Simulation summary

LAK on r2SCAN geometries gives an O atom (bonded to 2 Ga and 2 Zn; 2.79 Å from the defect) at an O vacancy holding one H (charge +1; as H on metal; the missing O was bonded to 2 In, 1 Ga and 1 Zn; nearest metals Ga at 1.6 Å, Zn at 2.0 Å, In at 2.2 Å, In at 2.6 Å and Zn at 3.3 Å) in amorphous InGaZnO4 (cooled at 3 K/ps) (remark: such values missed their lab check; a learned potential made the glass) a C_Q (e²qQ/h) of ¹⁷O of 2.66 MHz.

LAK on r2SCAN geometries predicts that an O atom (bonded to 1 In, 1 Ga and 1 Zn; 2.58 Å from the defect) at an O vacancy (charge 0; the missing O was bonded to 1 In and 2 Ga; nearest metals In at 1.6 Å, Ga at 1.7 Å, Ga at 2.9 Å, In at 3.1 Å and Zn at 3.4 Å) in amorphous 1:2:1 indium-gallium-zinc oxide (remark: such values missed their lab check; a learned potential made the glass; includes a lasting rearrangement of the glass) has a C_Q (e²qQ/h) of ¹⁷O of 5.25 MHz.